Calculated properties

SiClF2 in #14 by r2SCAN+rVV10 with independent particles and HSE06's gap, at 589 nm → birefringence at 589 nm (if below the direct band gap) 0.182, sub-direct-gap refractive index n(589 nm) 1.69
distorted perovskite CaHfS3 by r2SCAN with independent particles and HSE06's gap, at 589 nm → birefringence at 589 nm (if below the direct band gap) 0.099, sub-direct-gap refractive index n(589 nm) 3.00
Hg2SnF4 in I4/m by r2SCAN+rVV10 with independent particles and HSE06's gap, at 589 nm → birefringence at 589 nm (if below the direct band gap) 0.554, sub-direct-gap refractive index n(589 nm) 2.42
InBO2 in #176 by r2SCAN with independent particles and HSE06's gap, at 589 nm → birefringence at 589 nm (if below the direct band gap) 1.391, sub-direct-gap refractive index n(589 nm) 2.37